Computed values

thermal ALD of TiSi2 on Si-terminated C54 TiSi2(111) using Ti(C6H6)2 followed by SiH4, doses: 10 Pa for 2 s then 100 Pa for 10 s, with 5 s purges by a mean-field microkinetic model on optB88-vdW//rev-vdW-DF2 (worse than guessing on published processes) (remark: this model missed its lab check; the model has no sink for the precursor's carbon, so any that stays limits growth; saturation is unsure, as dense layers rebuild the surface; no growth of TiSi2, with solid SiC favoured; that may be false, as this functional puts deposition too far uphill) → net GPC (Si, 200 °C) 0.00 atoms/nm², net GPC (Ti, 200 °C) 0.00 atoms/nm², net GPC (Si, 300 °C) 0.00 atoms/nm², net GPC (Ti, 300 °C) 0.00 atoms/nm², net GPC (Si, 400 °C) 0.00 atoms/nm², net GPC (Ti, 400 °C) 0.00 atoms/nm²